Within r²SCAN, tetragonal HfAu₃ (I4/mmm, No. 139) is found to have a position of the reflectivity dip of 420 nm and a R at the reflectance dip of 37 %.